According to DFT-HSE06, Mo3W in Fm-3m, #225 (at a pressure of 5 GPa) has an incompressibility of 320 GPa. According to MACE-MPA-0 (machine-learned potential), Ni9AuSn2 in P-3m1 (remark: without LO-TO splitting) has a highest Γ-point phonon frequency of 212 1/cm. According to DFT-HSE06, K2H2Te in C2/c has an incompressibility of 14 GPa. At the DFT-PBEsol level, Ag2HgSiSe2Te2 in Cm (Cm order with 58% unlike pairs) shows a cell volume per atom of 27.7 Å³ per atom. At the DFT-PBEsol level, Cd2Se5Zn3 in I-4m2, #119 (biaxially strained by +3.6% in the (001) plane) shows a theoretical band gap of 0.70 eV. According to DFT-HSE06, AsGa6P5 in C222, #21 (uniaxial strain ∥ [010]: +0.8%) has a theoretical lowest direct band-gap energy E_dir of 2.180 eV. At the DFT (LDA) level, Na2SnI4 in Cmmm shows a lowest Γ-point phonon frequency excluding acoustic modes (imaginary reported as negative) of 33.96 1/cm. At the optB88-vdW level, Al3NbRu4 in I4/mmm, #139 shows an electronic density of states near the Fermi level (within about 0.4 eV) of 0.532 states/eV per atom. According to mBEEF, GeSi5 in C222, #21 has an E_f of 0.01 eV/atom. At the BEEF-vdW level, La2Mn3Si4Zn in P-4m2, #115 shows a magnetic moment per atom of 0.69 μB per atom. According to PET-MAD-S 1.6 (machine-learned potential), ClF5K3Rh in Cm, #8 has a cell volume per atom of 20.8 Å³ per atom. According to DFT-PBEsol, Al4Co2NiRu in P4/mmm, #123 has a Debye temperature (elastic) of 587.0 K and a degree of spin polarisation around EF of 1.10 %.